Calculated properties

rhombohedral Fe<sub>3</sub>PtNi<sub>4</sub> in R-3m, neutral Pt<sub>Fe</sub>, 32-atom supercell
functional: r²SCAN+rVV10
electronic DOS in a window of about ±0.4 eV centered on the Fermi energy: 0.786 states/eV per atom
spin polarization P close to the Fermi level: -66.19 %
maximum atom-resolved spin moment: 3.117 μB

orthorhombic TiMo<sub>3</sub>Te<sub>8</sub> in Pmm2, neutral Mo<sub>Te</sub> (site 4 of 4), 24-atom supercell
functional: MS-B86bl
electronic DOS in a window of about ±0.4 eV centered on the Fermi energy: 0.551 states/eV per atom

B20 NiSi
functional: WC
electronic DOS in a window of about ±0.4 eV centered on the Fermi energy: 0.356 states/eV per atom

AgCu2SbTe4 in I-42m, I substituting for Te, 1 in 20
functional: r²SCAN
electronic DOS in a window of about ±0.4 eV centered on the Fermi energy: 0.344 states/eV per atom

Sr2AuIn6 in P-3, neutral In vacancy, 27-atom cell
functional: PBEsol
electronic DOS in a window of about ±0.4 eV centered on the Fermi energy: 0.478 states/eV per atom

Al4Zr2C5 in R-3m
functional: BEEF-vdW
electronic DOS in a window of about ±0.4 eV centered on the Fermi energy: 0.172 states/eV per atom

trigonal MnFe<sub>2</sub>Co<sub>2</sub> in P3m1
functional: r²SCAN
electronic DOS in a window of about ±0.4 eV centered on the Fermi energy: 1.235 states/eV per atom
spin polarization P close to the Fermi level: -35.94 %
maximum atom-resolved spin moment: 2.786 μB

orthorhombic Cr<sub>3</sub>Au<sub>5</sub> in Cmmm, Mo<sub>Cr</sub> (next to 8 Au and 4 Cr), 1 of 12 replaced
functional: v2-sregTM
remark: not the ground state; doubtful
electronic DOS in a window of about ±0.4 eV centered on the Fermi energy: 0.678 states/eV per atom
spin polarization P close to the Fermi level: 35.87 %
net μ<sub>spin</sub> per cell: 43.1 μB
maximum atom-resolved spin moment: 3.735 μB

monoclinic Ti<sub>3</sub>TaAl<sub>4</sub> in C2/m
functional: r²SCAN
electronic DOS in a window of about ±0.4 eV centered on the Fermi energy: 0.685 states/eV per atom

orthorhombic Pt<sub>18</sub>Ge<sub>11</sub>As in Amm2
functional: PBEsol
electronic DOS in a window of about ±0.4 eV centered on the Fermi energy: 0.392 states/eV per atom

Cu11In9 in P2/m, Zn substituting for In (site 1 of 5), 1 in 18
functional: PBEsol
electronic DOS in a window of about ±0.4 eV centered on the Fermi energy: 0.255 states/eV per atom

theta-TaN in P-6m2
functional: SOGGA
electronic DOS in a window of about ±0.4 eV centered on the Fermi energy: 0.063 states/eV per atom

hexagonal Y<sub>2</sub>RhSi<sub>3</sub> in P6<sub>3</sub>/mmc, Lu<sub>Y</sub> (next to 12 Si), 1 of 8 replaced
functional: r²SCAN+SOC
electronic DOS in a window of about ±0.4 eV centered on the Fermi energy: 0.289 states/eV per atom

monoclinic Ti<sub>5</sub>O in C2/c
functional: HSE12
electronic DOS in a window of about ±0.4 eV centered on the Fermi energy: 0.408 states/eV per atom

hexagonal Sr<sub>3</sub>Ca<sub>2</sub>Al<sub>5</sub>Sn in P-6m2, neutral H<sub>i</sub>, 33-atom supercell
functional: r²SCAN
electronic DOS in a window of about ±0.4 eV centered on the Fermi energy: 0.409 states/eV per atom

hexagonal YFeCo<sub>3</sub>B in P6/mmm
functional: HSEsol
electronic DOS in a window of about ±0.4 eV centered on the Fermi energy: 0.338 states/eV per atom
spin polarization P close to the Fermi level: -21.77 %
maximum atom-resolved spin moment: 3.047 μB
lab value: ordered moment = 1.9 μB (for Fe, 300 K, 2c site, neutron diffraction)

rhombohedral Sc<sub>4</sub>Pt<sub>2</sub>PdAg in R-3m, neutral V<sub>Sc</sub> (8-fold site), 32-atom supercell
functional: r²SCAN
electronic DOS in a window of about ±0.4 eV centered on the Fermi energy: 0.603 states/eV per atom

rhombohedral Y<sub>3</sub>Rh<sub>2</sub> in R-3
functional: r²SCAN
electronic DOS in a window of about ±0.4 eV centered on the Fermi energy: 0.669 states/eV per atom

orthorhombic Pd<sub>13</sub>Ag<sub>3</sub> in Amm2, Li<sub>Pd</sub> (site 5 of 7), 1 of 26 replaced
functional: PBEsol
electronic DOS in a window of about ±0.4 eV centered on the Fermi energy: 1.327 states/eV per atom

rhombohedral In<sub>3</sub>Se<sub>4</sub> in R-3m, Ir<sub>In</sub> (6-fold site), 1 of 12 replaced
functional: HSE06+D3(BJ)
electronic DOS in a window of about ±0.4 eV centered on the Fermi energy: 0.192 states/eV per atom

CoSi4 in P3121, Ni substituting for Co, 1 in 6
functional: PBEsol
electronic DOS in a window of about ±0.4 eV centered on the Fermi energy: 0.247 states/eV per atom

hexagonal CaHf<sub>3</sub>N<sub>4</sub> in P6<sub>3</sub>/mmc, neutral Hf<sub>i</sub>, 48-atom supercell
functional: PBEsol
electronic DOS in a window of about ±0.4 eV centered on the Fermi energy: 0.248 states/eV per atom

cubic Co<sub>4</sub>InO<sub>8</sub> in F-43m, Rh<sub>Co</sub>, 1 of 8 replaced
functional: vdW-DF-C09
electronic DOS in a window of about ±0.4 eV centered on the Fermi energy: 0.816 states/eV per atom
spin polarization P close to the Fermi level: -27.36 %
net μ<sub>spin</sub> per cell: 1.94 μB
maximum atom-resolved spin moment: 0.256 μB

GeTiTe3, P substituting for Te in a sheet, 1 in 24
functional: PBEsol
electronic DOS in a window of about ±0.4 eV centered on the Fermi energy: 0.591 states/eV per atom